Computed values

compound; symmetry; system; functional; remark; result
CrMoV2; Fm-3m; (110) surface, 6.3-Å-thick slab; PBEsol; -; density of states within about 0.2 eV of the Fermi energy 1.304 states/eV per atom
NbHfCS; P-6m2; (11-20) surface, 5.0-Å-thick slab; r²SCAN; -; density of states within about 0.2 eV of the Fermi energy 0.423 states/eV per atom
Ga2Pd6Sc; C2/m; (010) surface, 9.0-Å-thick slab; r²SCAN; -; density of states within about 0.2 eV of the Fermi energy 0.463 states/eV per atom
Pd2Co; I4/mmm; (001) surface, 16.6-Å-thick slab; r2SCAN+rVV10; -; "density of states within about 0.2 eV of the Fermi energy 0.701 states/eV per atom; electron spin polarization in an energy window around E_F -55.07 %; largest local magnetic moment (spin contribution) 2.259 μB"
In3PAs2; P-3m1; -; optB86b-vdW; doubtful; density of states within about 0.2 eV of the Fermi energy 0.518 states/eV per atom
MgFe4Sn6; I-42m; (100) surface, 9.8 Å film; HISS; -; "density of states within about 0.2 eV of the Fermi energy 0.282 states/eV per atom; largest local magnetic moment (spin contribution) 3.062 μB"
Cu2Sr3O5; Immm; -; PBEsol; -; "density of states within about 0.2 eV of the Fermi energy 0.230 states/eV per atom; Voigt–Reuss–Hill shear modulus 62.70 GPa; Young's modulus (Voigt–Reuss–Hill average) 158.7 GPa; VRH Poisson's ratio 0.266; longitudinal acoustic velocity (polycrystalline average) 5.867 km/s; polycrystalline shear wave velocity 3.315 km/s"
CoGe2; C2/m; (100) surface, 14.4-Å-thick slab; r2SCAN+rVV10; -; density of states within about 0.2 eV of the Fermi energy 0.473 states/eV per atom
La4Sr; I4/mmm; (101) surface, 11.0-Å-thick slab; r2SCAN+D3(BJ)+SOC; doubtful; density of states within about 0.2 eV of the Fermi energy 1.737 states/eV per atom
PdRh2Ru; R-3m; (11-20) surface, 9.4-Å-thick slab; vdW-DF3-opt2; -; density of states within about 0.2 eV of the Fermi energy 1.395 states/eV per atom
AlCu4; I4/m; (100) surface, 8.6-Å-thick slab; N12; -; density of states within about 0.2 eV of the Fermi energy 0.261 states/eV per atom
CuAg3Co3; R3m; (11-20) surface, 5.3-Å-thick slab; PBEsol; -; "density of states within about 0.2 eV of the Fermi energy 0.822 states/eV per atom; electron spin polarization in an energy window around E_F -54.38 %; largest local magnetic moment (spin contribution) 1.862 μB"
TaNi2P2; -; (11-20) film, about 15 Å thick (on the ordered crystal's own axes); r²SCAN; -; density of states within about 0.2 eV of the Fermi energy 0.522 states/eV per atom
VTi3; -; (110)-oriented slab, about 11 Å thick, with hafnium in place of the outermost titanium; r²SCAN; doubtful: the average over energy may be far from the value at the Fermi level itself, and can even change the other way; density of states within about 0.2 eV of the Fermi energy 1.177 states/eV per atom
Sc2SbS; R3m; (11-20) surface, 7.4-Å-thick slab; r²SCAN; -; density of states within about 0.2 eV of the Fermi energy 0.356 states/eV per atom
Cd2Au4Ca; I4/mmm; (100) surface, 10.6-Å-thick slab; PBEsol; doubtful; density of states within about 0.2 eV of the Fermi energy 0.381 states/eV per atom